First-principles data

[r2SCAN] Zn2Li2RbCsS4 in C2, no. 5: formation energy = -1.30 eV atom⁻¹
[r2SCAN] Zn3BeS2Te2 in Amm2, no. 38: formation energy = -0.70 eV atom⁻¹
[PBEsol] Ga4CO4 in I-4, no. 82: formation energy = -1.34 eV atom⁻¹
[r2SCAN] Ge3Si5 in I-42m, no. 121: formation energy = 0.01 eV atom⁻¹
[HSE06] Nb2MoCu in P4/mmm (remark: doubtful: it includes the strain energy of another functional's geometry): formation energy = 0.03 eV atom⁻¹
[optPBE-vdW] PtSSe in C2/m: formation energy = -0.40 eV atom⁻¹
[PBEsol] Bi2RbNaSe4 in C2, no. 5: formation energy = -0.65 eV atom⁻¹
[r2SCAN] BeZnSe2 in I-42d, no. 122: formation energy = -0.88 eV atom⁻¹
[vdW-DF-cx] Ir2PdIn2Ga in I4mm (remark: doubtful: it includes the strain energy of another functional's geometry): formation energy = -0.21 eV atom⁻¹
[r2SCAN] Mg3STe2 in Imm2, no. 44: formation energy = -1.23 eV atom⁻¹
[PET-MAD-S 1.6 (machine-learned potential)] Ca3SrN2F2 in R-3m, no. 166: formation energy = -2.21 eV atom⁻¹
[PET-OMat-S (machine-learned potential)] Al4RhCaSi2 in P4/mmm, no. 123: formation energy = -0.53 eV atom⁻¹
[PBEsol] Ti2ZrHfP2 in I4mm, no. 107: formation energy = -1.25 eV atom⁻¹
[SevenNet-0 (machine-learned potential)] Nb6CN2 in P-31m, no. 162: formation energy = -0.71 eV atom⁻¹
[PBEsol+D3(BJ)] InB5P3Sb3 in P3m1, no. 156 (remark: doubtful: it includes the strain energy of another functional's geometry): formation energy = 0.10 eV atom⁻¹
[HSE06] LiBeSb in F-43m (remark: doubtful: it includes the strain energy of another functional's geometry): formation energy = -0.24 eV atom⁻¹
[PBEsol] CaLa2GeO in P4/mmm: formation energy = -1.49 eV atom⁻¹
[rev-vdW-DF2] gallium antimonate in P2/c, no. 13 (remark: doubtful: it includes the strain energy of another functional's geometry): formation energy = -1.76 eV atom⁻¹
[HSE06] GaCuLa in Imm2, no. 44 (remark: doubtful: it includes the strain energy of another functional's geometry): formation energy = -0.53 eV atom⁻¹
[PBEsol] V10ScZr in C2/m, no. 12: formation energy = 0.17 eV atom⁻¹
[OFR2] CoMnTiHf in P4mm, no. 99: formation energy = -0.35 eV atom⁻¹
[HSE06] Al9WMo2 in Fmmm, no. 69: formation energy = -0.25 eV atom⁻¹
[vdW-DF-cx] CuYSrSe3 in Cmcm, no. 63 (remark: doubtful: it includes the strain energy of another functional's geometry): formation energy = -1.69 eV atom⁻¹
[PBEsol] Cs2La2ZnCdTe6 in Amm2: formation energy = -1.12 eV atom⁻¹
[LDA] TaTiGe in Pmmn, no. 59 (remark: doubtful: it includes the strain energy of another functional's geometry): formation energy = -0.50 eV atom⁻¹
[r2SCAN] Ni2PtTi in Cmcm, no. 63: formation energy = -0.67 eV atom⁻¹
[PBEsol] TiRhZn in C2/c: formation energy = -0.56 eV atom⁻¹
[LDA] TaNb2 in C2/m, no. 12: formation energy = -0.01 eV atom⁻¹
[HSE06] NbHfWO6 in P1, no. 1 (remark: doubtful): formation energy = -2.28 eV atom⁻¹
[PBEsol] Y4AsN3 in Pm-3m: formation energy = -1.38 eV atom⁻¹
[LDA] BeCd2S2Te in I-4m2, no. 119: formation energy = -0.59 eV atom⁻¹
[PBEsol] ZnCuRhHf in I-4m2, no. 119: formation energy = -0.43 eV atom⁻¹